According to PBE0-D3(BJ)//ωB97X-D3(BJ), the gas-phase reaction between Zn(CH3)2 and NH2 yielding Zn(CH2)(CH3) and NH3 by abstraction has a heat of reaction ΔH at 298 K of -27.2 kJ/mol.
At the CCSD(T)//ωB97X-D3(BJ) level, the gas-phase ligand-exchange reaction NbH3F2 + BH3 → NbH4F + BH2F (remark: not checked against measurements) shows a heat of reaction ΔH at 298 K of 84.8 kJ/mol.